{"formula": "B2 AlIr", "sg": "Pm-3m", "case": "(110) face, 16.9 Å film", "xc": "DFT-r2SCAN", "calculated bandgap [eV]": 0.00}
{"formula": "AuAg", "sg": "R-3m", "case": "(11-20) surface, 4.4 Å film", "xc": "WC", "calculated bandgap [eV]": 0.00}